m-hafnium(IV) oxide, pair made of hafnium-site tungsten and hafnium-site aluminum, charge -2, spin 3/2, about C1 symmetry, nucleus: Hf with 7 O at 1.99 to 2.29 Å, 3.83 Å from the atom with the most spin | HSE (remark: hardly checked against measurements for such a metal; the isotropic part lacks core polarization) | hafnium-177 hyperfine interaction tensor eigenvalue closest to zero: 4.92 MHz | hafnium-177 hyperfine interaction tensor eigenvalue with the middle absolute value: 5.77 MHz | ¹⁷⁷Hf A-tensor eigenvalue of largest magnitude: 6.12 MHz
surface reaction CH3N(CH3)CHC(CH3)O* → N(CH3)2* + CH3C(CH)O* on η2 CuAl(001) (Al/Cu termination, b < c < a setting) | r²SCAN+rVV10//rev-vdW-DF2 (remark: not checked against measurements) | surface reaction energy ΔE, each adsorbate in its own cell: -0.54 eV
hydroxylated α-Al2O3(0001) with a bridging OH density of 15.3 nm⁻², band of the symmetric Al-O stretch of OH bonded to two Al and Hf (mixed with the symmetric Hf-O stretch of OH bonded to Hf; one mode per cell) at the reacting site before the step O-H* + O-Hf(OH)3* → (O)2Hf(OH)2* + H2O (earlier: HfCl4 binds at O-H and loses Cl as HCl, then H2O replaces the grafted group's Cl with OH, releasing HCl (three times)), 1.4 nm² cell | rev-vdW-DF2 (remark: such values missed their lab check in r2SCAN+rVV10; less sure, as it couples to atoms that were held) | harmonic frequency ω: 606 1/cm
H interstitial close to the Ge(001)/SiO2 interface, 7.2 Å into the Ge from interface 2, bonded to 2 Ge at charge +1, bonded to 1 Ge at charge -1, Fermi level at the VBM of Ge, against H2 molecules | HSE (remark: one site in one model; not checked against measurements) | defect formation energy E_f for q = +1: 1.22 eV | defect formation energy E_f for q = 0: 1.69 eV | defect formation energy E_f for q = -1: 1.95 eV
F on O's site in amorphous In2O3, at an O site originally bonded to In at 2.12 Å, In at 2.12 Å, In at 2.18 Å, In at 2.25 Å, Fermi level at the conduction band minimum, against ½F2 and ½O2 | r²SCAN (remark: a learned potential made the glass; not checked against measurements; one site in one model) | E^f (q = +1): -1.93 eV
silver diffusing through bulk copper | r²SCAN (remark: this method missed its lab check) | activation energy of diffusion, Ea, with any defect formation energy included: 1.80 eV
α-cristobalite SiO2(101) surface with 4.9 single silanol groups per nm², band of the bend of OH bonded to Si (mixed with the Si-O stretch of OH bonded to Si; the lower in wavenumber of 2 such; 3 modes per cell) at the reacting site after the step O-H* + Hf(OMe)4 → O-Hf(OMe)3* + MeOH, 1.6 nm² cell | r²SCAN+rVV10 (remark: such values missed their lab check in r2SCAN+rVV10; the product may have lower forms) | min. harmonic freq. in the band: 873 1/cm | harmonic vibrational frequency of the band's highest mode: 912 1/cm | vibrational wavenumber (harmonic, probing field normal to the surface): 909 1/cm | harmonic wavenumber ν̃ probed by an in-plane electric field: 894 1/cm
amorphous oxide of In and Zn in the atomic ratio 1:1, Zn atom (bonded to 4 O; 3.88 Å from the defect) at interstitial H (charge -1; as H on metal; nearest metals Zn at 1.6 Å, In at 2.0 Å, In at 2.7 Å, Zn at 2.7 Å and Zn at 2.8 Å) | LAK on r²SCAN geometries (remark: such values missed their lab check; a learned potential made the glass; usually not the lowest form at this charge; includes a lasting rearrangement of the glass) | ⁶⁷Zn quadrupole coupling C_Q (eQV_zz/h): 26.9 MHz
gaseous IrO2Cl, name: chlorodioxoiridium | binary-encounter-Bethe (BEB) theory on G0W0 levels//ωB97X-D3(BJ) (remark: not checked against measurements) | total ionisation cross section σ_ion for 100 eV electrons: 11.1 Å² | total ionisation cross section σ_ion for 200 eV electrons: 9.24 Å² | total ionisation cross section σ_ion for 500 eV electrons: 5.65 Å² | total ionisation cross section σ_ion for 1000 eV electrons: 3.49 Å²
the reaction SiCl4* → SiCl3* + Cl* on Si-terminated PtSi(011) (axes b < a < c) precovered with 10.1 Pt per nm², 1.58 nm² cell | RPBE//rev-vdW-DF2 (remark: the reactant is unbound in this method, so this means little) | Ea from the adsorbed reactant: 0.29 eV
β-gallium sesquioxide in C2/m, nitrogen interstitial, neutral, 1 unpaired electron, 1e20 defects/cm³, 300 K, relaxation-time approximation | HSE06 (partly with r²SCAN force constants) + T-matrix and Boltzmann transport (remark: the same calculation in r2SCAN missed its lab check; leaves out scattering by the defect's spin or reorientation) | phonon frequency at 50% thermal conductivity accumulation: 2.1 THz | mean free path below which phonons carry 50% of the heat: 77 nm
Ga at an Ru site in a-Ru80P20, mean over sites | r²SCAN (remark: not checked against measurements; a learned potential made the glass) | E_sub with μ_Ga and μ_Ru set to the bulk elements: -0.68 eV
trigonal Cu2Al3 in P-3m1, off-center substitutional N at the Cu site | GGA-PBEsol (remark: not checked against measurements; a lower pair with a displaced host atom isn't counted) | ΔEf relative to the most stable N site (Cu-rich limit set by E_f = 0 for a native defect): 0.09 eV
thermal ALD of ScSi on Sc/Si-terminated ScSi(010) (axes c < a < b) from Sc(acac)3, then SiH3N(CH3)2, doses: 10 Pa for 2 s then 100 Pa for 10 s, with 5 s purges, acac: acetylacetonate | a mean-field microkinetic model on rev-vdW-DF2 (worse than guessing on published processes) (remark: this model missed its lab check; the model has no silicide that is richer in Si; the precursor already loosens a ligand as it lands; the model has no sink for the precursor's carbon, so any that stays limits growth; no growth of ScSi, with solid C favoured; that may be false, as this functional puts deposition too far uphill) | net areal density of Sc atoms added per cycle at 200 °C: 0.00 atoms/nm² | net areal density of Sc atoms added per cycle at 300 °C: 0.00 atoms/nm²
amorphous mixed oxide of indium, gallium and zinc in the atomic proportions 3:2:1, Zn atom (bonded to 4 O; 2.45 Å from the defect) at interstitial H (charge -1; as a hydroxyl; nearest metals In at 2.4 Å, Zn at 2.4 Å, In at 2.5 Å, Ga at 2.6 Å and In at 3.1 Å) | HSE06 on r²SCAN geometries (remark: such values missed their lab check; a learned potential made the glass; metals trap two of the electrons, and in HSE06 such forms are almost never as stable as charge +1) | ⁶⁷Zn quadrupole coupling C_Q (eQV_zz/h): -23.7 MHz
the aqueous cleavage of the Si-Si bond of SiF3-Si(SiH3)2GeH3 (a cluster model of SiGe) by HF2⁻, 3 further explicit waters, etchant at 1 mol/L, associative path | ωB97M-V/SMD//B3LYP-D4 (remark: this method missed its lab check) | electronic energy of TS4 (H transfer) relative to the separated reactants: -69.6 kJ mol⁻¹ | ΔE_elec of the product complex vs. separated reactants: -215.5 kJ mol⁻¹